HISS predicts that the V_Hf defect in monoclinic hafnium dioxide (spin magnetic moments of 1 and 0 μB in charge states +1 and 0, respectively) (remark: the same atoms are lower as another defect; such values missed their lab check) has a PL band width W(0 K) for electron capture by the +1 state of 0.60 eV.